DFT results

formula & case & method & remark & stable defect charge state q from VBM to CBM of Ge [e] \\
\hline
V_O near the GeO2/Ge(111) interface & 2-coordinated site (all Ge) in amorphous GeO2, 2.3 Å away from interface 1 & TASK & one site in one model; shallow levels aren't counted & 0.00 \\
interstitial H near the interface of Al2O3 on Ge(001) & 0.2 Å into the Ge from interface 1, the upper (001) face of Ge against Al2O3, bonded to 1 O at charge +1, bonded to 1 Ge at charge -1 & DFT-HSE06 & one site in one model; shallow levels aren't counted; its depth differs with its charge & 1 \\